DFT results

- Σ9 (221)[1-10] symmetric tilt grain boundary in L12 Al3Sc: LAK + Landauer transport (remark: the same calculation in r2SCAN missed its lab check on pure metals' clean boundaries) specific resistance 1.77 fΩ m², mean electron reflection probability 49.6 %, Landauer conductance per area 0.2811 ×10¹⁵ S/m²
- elementary step CH₃CH₂CH₂CH₃* + * → CH₃CH₂CH₂CH₂* + H* on tetragonal WSi₂(112) with Si termination: RPBE//rev-vdW-DF2 (remark: the reactant is unbound in this method, so this means little) activation barrier from the adsorbed reactant 1.57 eV
- α-quartz SiO2 (P3221), As on Si's site next to C on Si's site, charge +1, atom: O with 1 As at 1.62 Å, 1.6 Å from the defect: r2SCAN ΔSCF (remark: such values missed their lab check) core-level O 1s binding-energy shift (relative to the perfect crystal) -0.64 eV, initial-state part of the O 1s shift (relative to the perfect crystal) 0.24 eV, final-state (screening) part of the O 1s shift (relative to the perfect crystal) -0.88 eV
- aqueous equilibrium [YF4(H2O)3]⁻ + F⁻ ⇌ [YF5(H2O)]²⁻ + 2 H2O: PBE0-D3(BJ)/SMD//B3LYP-D4 with 12 explicit outer waters (remark: the same calculation in ωB97M-V/SMD missed its lab check; the method's mean absolute error on like measurements is 2.2 log units) log10 of the binding constant at 25 °C -1.1
- F at the symmetric Σ11 (113)[11̄0] tilt GB in face-centered cubic Rh, GB solute coverage = 1.19 atoms nm⁻²: RPBE (remark: the same calculation in r2SCAN missed its lab check) segregation energy from its most stable site in bulk Rh (negative if bound) (most stable site) -0.74 eV
- SiTi (Pnma, orthorhombic), C at a vacancy trap on the Ti sublattice: r2SCAN (remark: not checked against measurements) log10 of the vacancies per host atom needed to trap half of the C (100 °C) -6.7, log10 of the vacancies per host atom needed to trap half of the C (400 °C) -3.7, log10 of the vacancies per host atom needed to trap half of the C (800 °C) -2.4
- amorphous gallium zinc oxide (Ga:Zn = 2:1 in atomic ratio) with interstitial oxygen, EF = Ec, μ = ½E(O₂), O_a–O_b peroxo species when q = 0, r(O_a–Ga) = 2.06, 2.22 Å, r(O_b–Ga) = 1.95, 2.08 Å: r2SCAN (remark: a learned potential made the glass; not checked against measurements, and a related check on crystals missed; a single hole may be bound too weakly; one site in one model) formation energy (charge -1) -0.20 eV
- conversion of the adsorbed acetylacetonate complex Al(acac)I to Al(acac)* and I* on RhAl(110) terminated by a mixed aluminum–rhodium layer, acac: acetylacetonate: optB88-vdW//rev-vdW-DF2 (remark: the same calculation in rev-vdW-DF2 missed its lab check; a pose with a barely broken bond is lower; an earlier saddle may be higher; the top lies below the separated reactants or products) activation barrier from the adsorbed reactant -0.05 eV
- amorphous InGaZnO4, Ga atom (bonded to 5 O; to 4 O without the defect; 2.48 Å from the defect) at interstitial H (charge -1; as a hydroxyl; nearest metals Ga at 2.5 Å, Zn at 2.7 Å, In at 3.0 Å, In at 3.2 Å and Zn at 3.6 Å): r2SCAN (remark: such values missed their lab check; a learned potential made the glass; metals trap two of the electrons, and in HSE06 such forms are almost never as stable as charge +1; includes a lasting rearrangement of the glass) quadrupole coupling C_Q of ⁷¹Ga 21.4 MHz, field-gradient asymmetry η 0.88
- β-Si3N4(0001) with 6.0 NH2 and 6.0 NH per nm², band of the N-H stretch of hydrogen-bonded NH2 bonded to two Si (the lower in wavenumber of 2 such; one mode per cell) at the reacting site after the step N-H* + MoF6 → N-MoF5* + HF, 1.5 nm² cell: rev-vdW-DF2 (remark: the product may have lower forms) mean length of the stretching bonds 1.062 Å
- Cu(acac)2 adsorbed on bare Cu(111), not dissociated, surface concentration 0.67E14 cm-2: rev-vdW-DF2 shortest bond from adsorbate Cu to surface Cu 2.53 Å
- Pd(111) (clean surface), adsorbed product of the step MoO2Cl2 → MoO2Cl* + Cl*, surface concentration Γ = 0.95 nm⁻²: r2SCAN on r2SCAN+rVV10 geometries (remark: the product may have lower forms) work function with the adsorbate 5.76 eV
- V_O–S complex near the a-Al₂O₃/a-InGaZnO₄ interface, distance from interface 1 into the amorphous InGaZnO₄: 2.4 Å: r2SCAN (remark: one site in one model; a nearby site is lower; a lower state of another sort isn't counted; a lower structure may be missing; includes a wider rearrangement of the stack; not checked against measurements) binding energy (positive if bound) relative to a free S atom (charge +2 before and after) 3.21 eV, binding energy (positive if bound) relative to a free S atom (Fermi level at the VBM of amorphous InGaZnO4) 3.21 eV, binding energy (positive if bound) relative to a free S atom (Fermi level at mid-gap of amorphous InGaZnO4) 3.21 eV
- amorphous Al₂O₃ with 7.2×10¹⁴ OH/cm², acetic acid adsorbed, lateral cell area: 1.11 nm²: transition-state theory on rev-vdW-DF2//r2SCAN+rVV10 (remark: not checked against measurements; includes a surface proton's move; one patch of a glass that a learned potential made; the slab has a lower form) Arrhenius activation energy of molecular desorption (250 °C) 1.26 eV, log10 of the rate constant of molecular desorption in s⁻¹ (150 °C) 3.3, log10 of the rate constant of molecular desorption in s⁻¹ (250 °C) 6.2, log10 of the rate constant of molecular desorption in s⁻¹ (350 °C) 8.1, log10 of the rate constant of molecular desorption in s⁻¹ (450 °C) 9.5
- gaseous SiH(NMe2)3⁺, doublet, cation of: tris(dimethylamino)silane (3DMAS): ωB97X-D3(BJ) Hirshfeld charge on the Si atom 0.48 e, Hirshfeld charge on the lone H on the central Si -0.06 e, least positive Hirshfeld charge on one dimethylamido ligand 0.04 e, most positive Hirshfeld charge on one dimethylamido ligand 0.28 e, Hirshfeld spin population on the Si atom 0.01, Hirshfeld spin population on the lone H on the central Si 0.00
- B–H bond scission of BH* to B* + H* over Ru(101̄5): harmonic transition-state theory on RPBE//rev-vdW-DF2 log10 of the forward rate constant in s⁻¹ (200 °C) 11.3, log10 of the forward rate constant in s⁻¹ (300 °C) 11.6, log10 of the forward rate constant in s⁻¹ (400 °C) 11.8, log10 of the backward rate constant in s⁻¹ (300 °C, per site at unit coverages) 9.4
- aqueous cleavage of the Ga-O bond of [Ga(H2O)5-OH2]³⁺ by water, aqua ligand exchange, in pure water, 3 extra water molecules treated explicitly: ωB97M-V/SMD//B3LYP-D4 (remark: this method missed its lab check; continuum solvation is poor at so high a charge) Gibbs energy of the reactant complex relative to the separated reactants (25 °C) -43.5 kJ/mol, Gibbs energy of the transition state relative to the separated reactants (Ga-O breaks, 25 °C) 9.0 kJ/mol, Gibbs energy of the product complex relative to the separated reactants (25 °C) -39.3 kJ/mol
- Hf(NMe2)4 adsorbed on fluorinated bixbyite In2O3(111), with 3.4 bridging F per nm², coverage 0.56 per nm², intact: r2SCAN+rVV10 (remark: a bond of the surface opens) net Bader charge on the adsorbate 0.36 e, vacuum level shift on adsorption -0.78 eV
- Al (111) surface, no adsorbates, etch step XeF2(g) → F (on 1 Al) + XeF (on 1 Al) (XeF2 breaking its Xe-F bond), lateral cell area of 1.10 nm²: r2SCAN+rVV10 zero-point correction to the reaction energy (from the separated reactants to the product) -0.01 eV
- amorphous In-Ga-Zn-O (In:Ga:Zn = 4:2:3), O atom (bonded to 2 In and 1 Ga; 2.85 Å from the defect) at an O vacancy holding one H (charge +1; as H on metal; the missing O was bonded to 3 In and 1 Zn; nearest metals In at 2.1 Å, In at 2.3 Å, Zn at 2.4 Å, In at 2.7 Å and Zn at 3.1 Å): r2SCAN (remark: such values missed their lab check; a learned potential made the glass) quadrupole coupling C_Q of ¹⁷O 4.20 MHz, field-gradient asymmetry η 0.45
- gaseous MnCl2: PBE0-D3(BJ) Mn-Cl distance (centre to ligand) 2.174 Å, intrinsic atomic orbital charge on the central Mn 1.27 e, Bader charge on the central Mn 1.34 e
- gas-phase electron–MoO₂Br collision process yielding the MoOBr⁺ fragment ion, a neutral O atom and 2 free electrons: B2GP-PLYP-D3(BJ)//ωB97X-D3(BJ) (remark: not checked against measurements) thermochemical threshold energy at 0 K 14.58 eV
- H₂ molecule at an interstitial site in amorphous InGaZnO with an In:Ga:Zn ratio of 1:1:2, mean over near-void sites: HSE06 (remark: a learned potential made the glass; not checked against measurements) lowest single-hop barrier (charge 0, from H2 to one H on metal and a hydroxyl) 0.51 eV, lowest single-hop barrier (charge 0, H2 moves to another place) 0.90 eV
- SiO2 on Si0.75Ge0.25(001) strained to Si, Si dangling bond (backed by two Si and one Ge, a model of the Pb1 centre) near the interface, 1.0 Å into the Si0.75Ge0.25 from interface 1, total charge 0, reaction: Si-H + H2O → Si-OH + H2: r2SCAN (remark: one path at one site in one model; not checked against measurements) energy of the initial state relative to the neutral passivated site alone and H2O in the gas -0.21 eV, energy of the transition state relative to the neutral passivated site alone and H2O in the gas 1.86 eV